DFT results

Calculations on LiMnSeTe [Cm, No. 8] (+1.5% strain applied along the [100] axis) with GGA-PBE yield a DOS near E$_F$ (about ±0.4 eV) of 0.227 states/eV per atom and a maximum local spin moment of 4.309 μB. Calculations on HfZr$_2$NbO$_8$ (hafnium zirconium niobium oxide) [P$\bar{4}$m2, No. 115] ((001)-plane biaxial strain: -0.75%) with r²SCAN (remark: doubtful: the average over energy may be far from the value at the Fermi level itself, and can even change the other way) yield a DOS near E$_F$ (about ±0.4 eV) of 0.254 states/eV per atom. With GGA-PBE, we obtain for ordered SnCd$_2$Se$_{1.5}$Te$_{1.5}$ [Cm, No. 8] a DOS near E$_F$ (about ±0.4 eV) of 0.139 states/eV per atom. Calculations on Cu$_3$S$_2$Se [P$\bar{6}$m2, No. 187] (+2.4% strain applied along the [0001] axis) with r²SCAN+D3(BJ) yield a DOS near E$_F$ (about ±0.4 eV) of 0.293 states/eV per atom. Calculations on TiMoSSe3 [P3m1] (-1% biaxial strain in the (0001) plane) with PBE+D3(BJ) yield a DOS near E$_F$ (about ±0.4 eV) of 0.287 states/eV per atom, a ΔE vs. the undeformed cell of 2.686 meV atom⁻¹ and a ⟨σ$_∥$⟩ (tension positive) of -1.998 GPa. With revPBE, we obtain for CaFe$_2$S$_4$ (calcium iron sulfide) [I4$_1$/amd, No. 141] (remark: doubtful: the average over energy may be far from the value at the Fermi level itself, and can even change the other way) a DOS near E$_F$ (about ±0.4 eV) of 0.692 states/eV per atom. With LDA, we obtain for intermetallic Pt$_7$FeNi$_8$ [Fmmm, No. 69] (using the Mn$_7$FeNi$_8$ cell parameters) a DOS near E$_F$ (about ±0.4 eV) of 1.444 states/eV per atom, a near-E$_F$ spin polarization of -15.00 % and a maximum local spin moment of 2.843 μB. With revPBE, we obtain for ordered TiSi$_{0.5}$Ge$_{1.5}$ [C2, No. 5] a DOS near E$_F$ (about ±0.4 eV) of 0.363 states/eV per atom.